{"formula": "BaMo3N6", "sg": "P-62m, no. 189", "xc": "r²SCAN", "ρ [g/cm3]": 5.72, "E_compound − E_competing phases [meV atom⁻¹]": 271, "energy of cohesion [eV atom⁻¹]": 5.14, "DOS(E_F) [per eV per atom]": 0.70}
{"formula": "FeNi2Pt", "sg": "Cmcm", "xc": "r²SCAN", "ρ [g/cm3]": 12.53, "E_compound − E_competing phases [meV atom⁻¹]": 19, "energy of cohesion [eV atom⁻¹]": 5.14, "DOS(E_F) [per eV per atom]": 0.63}
{"formula": "Cr5B3", "sg": "I4/mcm, no. 140", "xc": "r²SCAN", "ρ [g/cm3]": 6.73, "E_compound − E_competing phases [meV atom⁻¹]": 39, "energy of cohesion [eV atom⁻¹]": 4.78, "DOS(E_F) [per eV per atom]": 0.70}
{"formula": "CuZnO2", "sg": "P4_2/mmc, no. 131", "xc": "r2SCAN+U", "ρ [g/cm3]": 5.89, "E_compound − E_competing phases [meV atom⁻¹]": 45}
{"formula": "Li3Nb7Pd2", "sg": "P4/mmm", "xc": "r²SCAN", "ρ [g/cm3]": 7.14, "E_compound − E_competing phases [meV atom⁻¹]": 41, "DOS(E_F) [per eV per atom]": 0.79}
{"formula": "β-magnesium molybdate", "xc": "r²SCAN", "ρ [g/cm3]": 3.81, "E_compound − E_competing phases [meV atom⁻¹]": -46, "energy of cohesion [eV atom⁻¹]": 5.61}
{"formula": "Pt3Ga3Si4", "sg": "Im-3m", "xc": "r²SCAN", "ρ [g/cm3]": 9.50, "E_compound − E_competing phases [meV atom⁻¹]": 43, "energy of cohesion [eV atom⁻¹]": 4.89, "DOS(E_F) [per eV per atom]": 0.10}
{"formula": "ordered Hf0.5Ti0.5S3", "sg": "P-1, no. 2", "xc": "rev-vdW-DF2", "ρ [g/cm3]": 4.47, "E_compound − E_competing phases [meV atom⁻¹]": 8}